Calculated properties

Compound	System	Functional	Remark	High-frequency dielectric constant perpendicular to the c axis	Extraordinary component of the high-frequency dielectric tensor, E ∥ c
wurtzite-phase GaN in which phosphorus occupies 2.08% of the anion positions	Ga₄₈PN₄₇ cell at its equilibrium lattice parameters	GGA-PBEsol	the same calculation in r2SCAN+rVV10 missed its lab check	5.99	6.19
wurtzite ZnO with Sn on 2.08% of the cation sites and compensating vacancies on 2.08% of the cation sites	stress-free, one quasi-random Zn46SnO48 cell	LDA	the same calculation in r2SCAN+rVV10 missed its lab check; the gap is narrow, which makes responses unsure	5.24	5.18